{"compound": "Nb6MoCr", "space_group": "I4/mmm", "method": "SevenNet-0 (machine-learned potential)", "elastic constant C44 [GPa]": 4.29, "Poisson's ratio (Hill average)": 0.474, "longitudinal speed of sound in a polycrystal [km/s]": 4.970, "transverse speed of sound in a polycrystal [km/s]": 1.103, "elastic Debye temperature [K]": 145.1}
{"compound": "MoMn2Ga", "space_group": "P4/mmm", "method": "SevenNet-0 (machine-learned potential)", "elastic constant C44 [GPa]": 65.32, "Poisson's ratio (Hill average)": 0.337, "longitudinal speed of sound in a polycrystal [km/s]": 4.885, "transverse speed of sound in a polycrystal [km/s]": 2.421, "elastic Debye temperature [K]": 337.5}
{"compound": "TaW2Mo", "space_group": "F-43m", "method": "GGA-PBEsol", "elastic constant C44 [GPa]": 113.0, "Poisson's ratio (Hill average)": 0.305, "longitudinal speed of sound in a polycrystal [km/s]": 5.215, "transverse speed of sound in a polycrystal [km/s]": 2.763, "elastic Debye temperature [K]": 365.0}
{"compound": "HfTaFe4", "space_group": "F-43m", "method": "HSE", "elastic constant C44 [GPa]": 89.24, "largest spin moment on one atom [μB]": 3.021, "Poisson's ratio (Hill average)": 0.252}
{"compound": "Ni8Te", "space_group": "I4/mmm", "method": "SevenNet-0 (machine-learned potential)", "elastic constant C44 [GPa]": 69.50, "Poisson's ratio (Hill average)": 0.372, "longitudinal speed of sound in a polycrystal [km/s]": 5.271, "transverse speed of sound in a polycrystal [km/s]": 2.382, "elastic Debye temperature [K]": 352.4}
{"compound": "BaSr2Zn", "space_group": "P4mm", "method": "PET-OMAD-S (machine-learned potential)", "elastic constant C44 [GPa]": 11.27, "Poisson's ratio (Hill average)": 0.205, "longitudinal speed of sound in a polycrystal [km/s]": 2.761, "transverse speed of sound in a polycrystal [km/s]": 1.681, "elastic Debye temperature [K]": 159.9}
{"compound": "Fr2SnI4", "space_group": "I4/mmm", "method": "PET-MAD-S 1.6+D3(BJ) (machine-learned potential)", "elastic constant C44 [GPa]": 2.63, "Poisson's ratio (Hill average)": 0.326, "longitudinal speed of sound in a polycrystal [km/s]": 2.052, "transverse speed of sound in a polycrystal [km/s]": 1.043, "elastic Debye temperature [K]": 93.39}
{"compound": "Sn6SiO8", "space_group": "F-43m", "method": "GGA-PBEsol", "elastic constant C44 [GPa]": 27.74, "Poisson's ratio (Hill average)": 0.285}